First-principles data

We ran PBEsol on KBS$_2$ (R$\bar{3}$c) and found that its energy of formation is -0.88 eV/atom.
When a S-for-N substitution (S$_{N}$) (site 2 of 2) in Ti$_4$AlN$_3$ MAX phase (dopant: S, 4.17%) is calculated with r2SCAN, the lattice constant a is 3.000 Å, the lattice constant c is 23.46 Å, the mean distance from the doped site to its 6 nearest neighbours is 2.245 Å and the change in volume per atom is 1.585 %.
When an Al-for-Ga substitution (Al$_{Ga}$) (site 1 of 3) in La$_2$Pd$_3$InGa$_4$ (C222) (1 in every 12 substituted) is calculated with PBEsol, the density of states within about 0.4 eV of the Fermi level is 0.593 states/eV per atom.
We ran LDA on a Ga-for-Sb substitution (Ga$_{Sb}$) (4-fold site) in Sr$_2$PdCu$_4$Sb$_3$ (C222) (1 in every 9 substituted) (remark: doubtful: it includes the strain energy of another functional's geometry) and found that its substitution energy is 0.45 eV.
We ran r²SCAN+SOC on the (0001) facet of Ba$_3$IrC$_3$N$_3$ (P6$_3$/m) (d$_{slab}$ = 5.7 Å) and found that its surface energy is 0.56 J/m2.
We ran r2SCAN on the (010) surface of TaRu3Co2Al4 (Amm2) (6.3 Å film) (remark: doubtful) and found that its surface energy is 2.43 J/m2.
We ran r2SCAN on the neutral O vacancy (V$_{O}$) in Rb$_4$IrO$_4$ (C2/m) (36-atom host supercell) and found that its mean outward shift of the defect site's first shell of neighbours is 0.405 Å and its largest shift of a host atom is 0.557 Å.
When Co$_8$Ga$_7$Ni (I4/mmm) (near configuration) is calculated with MACE-MPA-0 (machine-learned potential), the interaction energy of the pair (negative for attraction) is 0.209 eV.
When neutral antisite Te on the Bi sublattice (Te$_{Bi}$) in Pt$_2$BiTe$_3$ (P$\bar{3}$m1) (36-atom host supercell) is calculated with HSE06, the density of states within about 0.4 eV of the Fermi level is 0.307 states/eV per atom.
We ran r²SCAN+D3(BJ) on ordered NbMo$_{0.5}$W$_{0.5}$S$_3$Se (P1) and found that its density is 5.893 g/cm³, its mean distance to the nearest neighbour is 2.436 Å, its lattice constant a is 6.409 Å, its lattice constant b is 6.582 Å, its lattice constant c is 6.585 Å and its mean distance from Mo to its 6 nearest neighbours is 2.459 Å.
We ran PBEsol on the neutral Au vacancy (V$_{Au}$) (site 3 of 5) in Au$_{14}$AgAl (P4/mmm) (pure-element reservoirs, 32-atom supercell) and found that its defect formation energy is 0.65 eV.
We ran SCAN+rVV10 on the (10$\bar{1}$0) facet of MnIr$_3$Al$_2$ (P$\bar{3}$m1) (d$_{slab}$ = 14.7 Å) and found that its work function is 4.90 eV.
We ran r2SCAN on a Pt-for-Ga substitution (Pt$_{Ga}$) in zinc-blende GaP (F$\bar{4}$3m) (1 in every 27 substituted) and found that its lattice constant a is 5.448 Å, its mean distance from the doped site to its 4 nearest neighbours is 2.323 Å and its change in volume per atom is -0.214 %.
We ran PBEsol on the neutral In vacancy (V$_{In}$) (site 4 of 4) in ordered In$_{0.5}$Ga$_{0.5}$As$_{0.875}$Sb$_{0.125}$ (Pm) (pure-element reservoirs, 32-atom supercell) (remark: doubtful) and found that its defect formation energy is 2.80 eV.
We ran PBEsol+D3(BJ) on CaCuAuSiSe$_4$ (C2) (remark: doubtful: it relaxed to a cell whose proportions differ from the given one's by over 8%) and found that its volume is 21.2 Å³/atom.
When the (001) surface of Ca1 H4 Pt1 (Immm) (10.2 Å thin film) is calculated with HSE06, the calculated band gap is 2.48 eV.
When Mg$_5$MnPt$_6$ (Immm) is calculated with r²SCAN+rVV10, the density of states within about 0.4 eV of the Fermi level is 0.228 states/eV per atom, the spin polarisation near the Fermi level is -3.89 % and the largest spin moment on one atom is 4.205 μB.
We ran SevenNet-l3i5 (machine-learned potential) on the (100) facet of MoCo$_3$Ni$_4$ (I4/mmm) (d$_{slab}$ = 3.5 Å) and found that its surface energy is 2.06 J/m2.
We ran r2SCAN on a neutral Hg vacancy (site 4 of 7) in Hg7ZnSe3Te5 (Cm) (48-atom cell, from the pure elements) and found that its defect formation energy is 1.53 eV.
We ran HSE06 on a (001)-oriented film of EuCrO$_3$ (~8 Å thick) (remark: not the ground state) and found that its net moment is 1.80 μB/atom.
We ran AM05 on Br substituting for S in TaNb4Se2S2 (C2/m) (1 in 6) and found that its density of states within about 0.4 eV of the Fermi level is 0.552 states/eV per atom.
We ran r2SCAN on the (010) facet of Sr$_6$SeTe$_5$ (C2/m) (d$_{slab}$ = 6.9 Å) and found that its electron affinity is 2.59 eV.
When a Mo-for-In substitution (Mo$_{In}$) in InSiTe$_3$ (P$\bar{3}$1m) (1 in every 6 substituted) is calculated with PBEsol+DMFT, the largest lasting moment of a d shell in the paramagnet is 2.762 μB and the largest instantaneous moment of a d shell is 3.048 μB.
When the neutral Pb vacancy (V$_{Pb}$) (next to 3 Se and 3 Te) in ordered PbS$_{0.125}$Se$_{0.375}$Te$_{0.5}$ (R$\bar{3}$m) (pure-element reservoirs, 32-atom supercell) is calculated with LDA, the defect formation energy is 1.87 eV.
We ran rVV10 on RhMn3Te8 (R-3m) (remark: without LO-TO splitting) and found that its top optical phonon is 223 cm-1.
We ran PBEsol+DMFT on the (110) facet of MnAuAg (I4mm) (d$_{slab}$ = 7.1 Å) and found that its largest lasting moment of a d shell in the paramagnet is 3.985 μB and its largest instantaneous moment of a d shell is 4.044 μB.
When a Ta-for-Pt substitution (Ta$_{Pt}$) in L12 VPt$_3$ (1 in every 24 substituted) is calculated with HSEsol, the density of states within about 0.4 eV of the Fermi level is 0.367 states/eV per atom, the spin polarisation near the Fermi level is 32.14 %, the net spin moment of the cell is 14.61 μB and the largest spin moment on one atom is 1.909 μB.
We ran HSE06 on BaSr2Au3O6 (C2/m) and found that its calculated band gap is 0.00 eV.
When a Sr-for-La substitution (Sr$_{La}$) in La$_2$IrIn$_8$ (Cmmm) (1 in every 6 substituted) is calculated with PBEsol, the density of states within about 0.4 eV of the Fermi level is 0.409 states/eV per atom.
We ran PBEsol on a Cl-for-S substitution (Cl$_{S}$) in Sr$_2$Fe$_3$O$_3$S$_2$ (Pbam) (1 in every 8 substituted) and found that its density of states within about 0.4 eV of the Fermi level is 0.520 states/eV per atom, its spin polarisation near the Fermi level is -51.56 %, its net spin moment of the cell is 42.77 μB and its largest spin moment on one atom is 3.138 μB.
When the (110) facet of β-BaZrF$_6$ (d$_{slab}$ = 12.6 Å) is calculated with HSE03, the ionization energy is 9.69 eV.
We ran PBEsol on YSiO (R-3m) and found that its elastic Debye temperature is 512.8 K.